DFT results

Formula; Case; Functional; Remark; Result
MoO₂I₂* → MoOI₂* + O* on Mo(110) precovered with 14.3 Zn/nm²; in-plane cell area 1.12 nm²; optB88-vdW//rev-vdW-DF2; "the same calculation in rev-vdW-DF2 missed its lab check on clean surfaces' barriers; an adsorbed state may be short-lived; it may split as it lands; DFT didn't follow the whole path"; E_TS − E_IS, with the adsorbed reactant as initial state 1.19 eV
Ir(acac)3(ads) → Ir(CH₃C(O)CC(CH₃)O)(acac)2(ads) + H(ads) on Zn-precovered Ir(111) (15.5 Zn/nm²); 1.61 nm² cell, acac: acetylacetonate; optB88-vdW//rev-vdW-DF2; "the same calculation in rev-vdW-DF2 missed its lab check on clean surfaces' barriers; the barrier may be too high, as the path starts above the reactants' lowest state"; "E_TS − E_IS, with the adsorbed reactant as initial state 2.43 eV; E_TS relative to the gas-phase reactant 1.72 eV"
CoH(PF₃)₄* dissociation to CoH(PF₃)₃* and PF₃* on Co–Si-terminated CoSi(100) with an adlayer of 20.5 Co atoms nm⁻²; in-plane cell area 1.56 nm²; RPBE//rev-vdW-DF2; "may include the slab's own magnetism; it may split as it lands; the path may rise further; only an estimate, as no saddle converged; further bonds break past the saddle; the reactant is unbound in this method, so this means little"; E_TS − E_IS, with the adsorbed reactant as initial state 0.32 eV
the reaction Zr(CH3)2(Cp)* → Zr(CH3)(Cp)* + CH3* on Si-terminated ZrSi2(021) (axes c < a < b); -; r²SCAN+rVV10//rev-vdW-DF2; the same calculation in rev-vdW-DF2 missed its lab check; E_TS − E_IS, with the adsorbed reactant as initial state 0.22 eV
N abstraction from N₂O* forming NO* and N* on Rh(111) functionalized with 1.9 acac per nm²; 1.57 nm² cell, acac: acetylacetonate; optB88-vdW//rev-vdW-DF2; the same calculation in rev-vdW-DF2 missed its lab check on clean surfaces' barriers; "E_TS − E_IS, with the adsorbed reactant as initial state 0.34 eV; transition-state energy relative to the separately adsorbed products 2.17 eV; E_TS relative to the gas-phase reactant -0.39 eV"
reaction Ru(cod)(CO)3* → Ru(cyclo[CCH2CH2CHCHCH2CH2CH])(CO)3* + H* on Ru(0001) precovered with 10.1 H per nm²; 1.59 nm² cell, cod: 1,5-cyclooctadiene; optB88-vdW//rev-vdW-DF2; "the same calculation in rev-vdW-DF2 missed its lab check on clean surfaces' barriers; a bond is so stretched that an adsorbate may be little more than its pieces; a ligand is bound by another atom than usual; the barrier may be far too high, as the path may not begin at the reactant's lowest pose; the search may have missed a lower arrangement of the layer; only an estimate, as no saddle converged"; E_TS − E_IS, with the adsorbed reactant as initial state 0.55 eV
reaction Zr(CH3CH(CH2)CH3)CpCl2* → Zr(CH3C(CH2)CH3)CpCl2* + H* on Al-terminated D023-ZrAl3(110); -; optB88-vdW//rev-vdW-DF2; "the same calculation in rev-vdW-DF2 missed its lab check; the barrier may be too low, as DFT didn't follow the whole path"; E_TS − E_IS, with the adsorbed reactant as initial state 0.44 eV
CH₂C(ads) → CHC(ads) + H(ads) on Al/Cu-terminated η2-CuAl(001) in the b < c < a axis setting; -; r²SCAN+rVV10//rev-vdW-DF2; the same calculation in rev-vdW-DF2 missed its lab check; E_TS − E_IS, with the adsorbed reactant as initial state 1.05 eV
CH₄* → CH₃* + H* on Al/Ir-terminated IrAl(110) with 7.8 CH₃/nm² preadsorbed; in-plane cell area 1.02 nm²; optB88-vdW//rev-vdW-DF2; "the same calculation in rev-vdW-DF2 missed its lab check on clean surfaces' barriers; the barrier may be too high, as the path starts above the reactants' lowest state"; "E_TS − E_IS, with the adsorbed reactant as initial state 2.10 eV; transition-state energy relative to the separately adsorbed products 0.64 eV; E_TS relative to the gas-phase reactant 1.94 eV; difference in gas-referenced transition-state energy between the covered and clean surfaces (covered − clean) 1.33 eV"
SiHF* dissociation to SiH* + F* over Si-terminated HfSi(210) (lattice constants b < c < a); -; r²SCAN+rVV10//rev-vdW-DF2; the same calculation in rev-vdW-DF2 missed its lab check; E_TS − E_IS, with the adsorbed reactant as initial state 0.17 eV
elementary step SiH₃SiH* → SiH₃* + SiH* over Mo/Si-terminated MoSi₂(110) (tetragonal phase); -; r²SCAN+rVV10//rev-vdW-DF2; the same calculation in rev-vdW-DF2 missed its lab check; E_TS − E_IS, with the adsorbed reactant as initial state 0.64 eV
reaction Ni(cyclo[C(CHCH3)CHCHCHCH])(EtCp)* → Ni(EtCp)* + cyclo[C(CHCH3)CHCHCHCH]* on Al-terminated Ni2Al3(10-11); -; optB88-vdW//rev-vdW-DF2; the same calculation in rev-vdW-DF2 missed its lab check; E_TS − E_IS, with the adsorbed reactant as initial state 0.32 eV